Computed values

* AgCuNiSn [Ama2, no. 40], (010)-oriented surface, film thickness 4.5 Å: HSEsol (remark: doubtful: it includes the strain energy of another functional's geometry) surface energy 1.03 J/m2
* Mn2SnS6 [C2/m, no. 12]: LDA maximum local spin moment 2.806 μ_B
* In2Se [P-3m1], (0001) surface, 11.1 Å film: PET-MAD-S 1.6 (machine-learned potential) surface energy 0.27 J/m2
* K2Pd3Te4 [Fmmm, no. 69], (001)-oriented surface, film thickness 6.7 Å: mTASK CBM depth below vacuum 1.96 eV
* ZnIn2Se4, Cu substituting for Zn in a sheet, 1 in 4: r²SCAN (remark: doubtful: the moment doesn't fit the electron count, so bands are partly filled on this k-mesh) net magnetic moment of the simulation cell (spin only) 0.760 μ_B, maximum local spin moment 0.228 μ_B
* Hf2Zr2SSe7 [P3m1], Te substituting for Se (site 2 of 7), 1 in 28: PBE0-1/3+SOC calculated largest eigenvalue gap in the neighborhood of the Fermi level 1.920 eV, calculated energy gap between occupied and unoccupied states 1.920 eV
* HgZn2STe2 [P3m1, no. 156], neutral tellurium vacancy (VTe) (next to 3 Hg and 1 Zn), 24-atom cell, μ_i = μ_i(pure element): PBEsol+D3(BJ) (remark: doubtful: it includes the strain energy of another functional's geometry) formation enthalpy 1.51 eV
* ikunolite (Bi4S3) [R-3m], neutral Bi interstitial, 28-atom cell, Bi-rich: LDA (remark: doubtful: it includes the strain energy of another functional's geometry) formation enthalpy 1.36 eV
* Au4Ag7 [P-6m2, no. 187], platinum substituting for gold (PtAu) (11-fold site), substitution level 1/16: r2SCAN+D3(BJ) electronic density of states near the Fermi level (within about 0.4 eV) 0.271 states/eV per atom
* CaY2O2 [I4/mmm]: HSE06 calculated energy gap 0.00 eV
* Ba2SnBiO6 [Fm-3m, no. 225], iron substituting for bismuth (FeBi), substitution level 1/4: HSE06 (remark: doubtful) energy of substitution -1.86 eV
* CoAuCuSn3 [P-3m1, no. 164]: HSE06 electronic density of states near the Fermi level (within about 0.4 eV) 0.362 states/eV per atom
* Cu2Al3 [P-3m1]: LDA electronic density of states near the Fermi level (within about 0.4 eV) 0.275 states/eV per atom
* KNa3O2 [Imma, no. 74]: r²SCAN ΔH_mix relative to K2O (P42/mnm) and Na2O (P42/mnm) 26.96 meV atom⁻¹
* CoMnS3 [P21/m, no. 11]: WC net magnetic moment μ 0.47 μ_B/atom
* Al3PAs2 [Cmc21], (100) surface, 11.9 Å film: PBEsol CBM depth below vacuum 3.96 eV
* Nb3Si2 [P4/mbm], (100) surface, 13.4 Å film: r2SCAN-L electronic density of states near the Fermi level (within about 0.2 eV) 0.656 states/eV per atom
* Mn7Fe [Fm-3m, no. 225], neutral manganese vacancy (VMn) (next to 2 Fe and 10 Mn), 32-atom host supercell, Fe-rich regime: BEEF-vdW (remark: doubtful: it includes the strain energy of another functional's geometry) formation enthalpy 2.25 eV
* CoCuAl [F-43m, no. 216]: LDA electronic density of states near the Fermi level (within about 0.4 eV) 1.132 states/eV per atom
* RbAmO2F2 [R-3m]: HSE12s maximum local spin moment 3.592 μ_B
* Ag2Cu7 [Immm, no. 71], (110)-oriented surface, film thickness 4.2 Å: r²SCAN average nearest-neighbour interatomic distance 2.491 Å, vertical distance between the film's topmost and bottommost nuclei 2.167 Å, minimum interatomic distance 2.429 Å
* Sn2GeSi [P63mc, no. 186], neutral germanium-on-silicon antisite (GeSi), 32-atom cell, μ_i = μ_i(pure element): r²SCAN formation enthalpy -0.26 eV
* Si4SOSe6 [Cm]: HSE06+D3 (remark: doubtful: the cell and its end members may not have kept one structure) ΔH_mix relative to Si2SSe3 (C2/m) and Si2OSe3 (C2/m) -3.867 meV atom⁻¹
* Ca3Pt4Si2 [C2/m], Ga substituting for Si, 1 in 6: r²SCAN electronic density of states near the Fermi level (within about 0.4 eV) 0.452 states/eV per atom